{"formula": "C14 HfFe₂", "case": "at 10 GPa", "xc": "RPBE", "calculated E_gap [eV]": 0.00}